Calculated properties

With LAK on r2SCAN geometries, we obtain for an H atom (neighbours Zn at 1.71 Å (which has 3 O), In at 1.87 Å (4 O); nearest O at 2.49 and 2.50 Å) at interstitial H (charge -1; as H on metal; nearest metals Zn at 1.7 Å, In at 1.9 Å, Zn at 2.7 Å, Zn at 2.8 Å and Zn at 3.0 Å) in a-In-Zn-O (cation ratio In:Zn = 1:5) (remark: such values missed their lab check, which had only other elements; a learned potential made the glass; usually not the lowest form at this charge; includes a lasting rearrangement of the glass) a ²H quadrupolar coupling constant (C_Q) of 0.063 MHz and an EFG tensor asymmetry of 0.26.

With r2SCAN meta-GGA, we obtain for an H atom (neighbours Zn at 1.63 Å (which has 3 O), Ga at 1.74 Å (4 O); nearest O at 2.32 and 2.47 Å) at an O vacancy holding one H (charge -1; as H on metal; the missing O was bonded to 2 Ga and 2 Zn; nearest metals Zn at 1.3 Å, Ga at 1.9 Å, Ga at 2.4 Å, Zn at 2.5 Å and Zn at 2.9 Å) in a-InGaZnO (In:Ga:Zn = 1:1:4) (remark: such values missed their lab check, which had only other elements; a learned potential made the glass; metals trap two of the electrons, and in HSE06 such forms are almost never as stable as charge +1) a ²H quadrupolar coupling constant (C_Q) of 0.063 MHz and an EFG tensor asymmetry of 0.33.